PBEsol run on SrScCuTe₃ in P2₁/m, (010) facet, 4.2 Å film finished: ionisation energy = 5.2 eV
HSE06 run on Pd₈AuIn₂ in Immm, (001) facet, 12.0 Å film finished: average DOS within approximately ±0.2 eV of the Fermi level = 0.333 states/eV per atom
PBEsol run on LaY₅As₆ in C2/m, (010) facet, 12.3 Å film finished: surface energy per unit area = 1.5 J/m2
r2SCAN+D4+SOC run on RbKS in Pnma, (001) facet, 9.4 Å film finished: electron affinity χ = 0.8 eV
r2SCAN run on La₂PtCu₃ in Fmmm, Ag dopant on a Pt site, 1 in 6 finished: average DOS within approximately ±0.4 eV of the Fermi level = 0.613 states/eV per atom
vdW-DF2 run on Fe₂Pt₃Ni₃ in F222, neutral Ni on the Pt site (next to 4 Fe, 4 Ni and 4 Pt), 32-atom cell, from the pure elements (remark: doubtful: it includes the strain energy of another functional's geometry) finished: ΔEf = -0.6 eV
HSE06 run on Sc6Zn5Sn, (010) film, about 7 Å thick ({110} on the underlying cubic axes), with Zr for the outermost Sc finished: computed VBM–CBM gap = 0.0 eV
vdW-DF3-opt2 run on RuH in Fm-3m finished: average DOS within approximately ±0.2 eV of the Fermi level = 0.580 states/eV per atom, average Fermi velocity = 5.987 10⁵ m/s
PBEsol run on Ti2CAs in R-3m, Nb substituting for Ti, 1 in 14 finished: ΔE_sub = 0.5 eV
LDA run on HfRuNiSi₂ in I-4m2, (100) facet, 5.7 Å film finished: electron work function = 4.8 eV
r2SCAN run on Mn₂Fe₅Ni₇ in P4/mmm (remark: doubtful: it relaxed to a cell whose proportions differ from the given one's by over 8%) finished: average DOS within approximately ±0.4 eV of the Fermi level = 0.642 states/eV per atom, spin polarisation of the electronic states near the Fermi level = -54.94 %, largest local spin magnetic moment μ_spin = 3.670 μB
r2SCAN+SOC run on WMo₂C₃ in P-62m, neutral Mo on the W site, 36-atom cell, from the pure elements finished: ΔEf = 0.0 eV
r2SCAN run on Hf₄NbC₂N₃ in Cm finished: E_form = -1.5 eV per atom
r2SCAN run on Mg2Zn3Ga4 in Fmmm, Cd substituting for Ga, 1 in 16 finished: ΔE_sub = 0.0 eV
MACE-MPA-0 (machine-learned potential) run on Zr2Ru3PdSi3 in Amm2, (110) surface, 3.5 Å film finished: surface energy per unit area = 2.1 J/m2
vdW-DF3-opt2 run on Ag2GeS2Se in Cmc21, (110) surface, 18.0 Å film finished: computed minimum direct band gap = 0.755 eV
HSE06 run on Ba₃Sc₂TaO₉ in P-3m1, neutral Ta on the Sc site, 30-atom cell, from the pure elements (remark: doubtful: it includes the strain energy of another functional's geometry) finished: ΔEf = -5.2 eV
r2SCAN run on PdSi₇O₁₆ in P1, far pair finished: minimum distance between the two palladium atoms = 5.093 angstrom
PET-OMAD-S (machine-learned potential) run on HfPtGe in Pnma finished: volume per atom = 17 Å³ per atom
PBEsol run on TaWGe in P-62m finished: volume per atom = 16 Å³ per atom
PBEsol run on Hf5VC2N4 in P3m1, neutral N vacancy (site 4 of 4), 48-atom cell, from the pure elements finished: ΔEf = 1.9 eV
SevenNet-l3i5 (machine-learned potential) run on Zr2Ti2CrN5 in R3m, neutral Zr vacancy (site 1 of 2), 40-atom cell, from the pure elements finished: ΔEf = 3.0 eV
EV93 run on MgLa₄Cu in P4/mmm, (101) facet, 10.6 Å film finished: average DOS within approximately ±0.2 eV of the Fermi level = 1.301 states/eV per atom
r2SCAN run on Ga₄InAsP₄ in C2 finished: density = 4.524 g cm⁻³, avg. NN distance rNN = 2.397 angstrom, avg. distance from In to its 4 NNs = 2.521 angstrom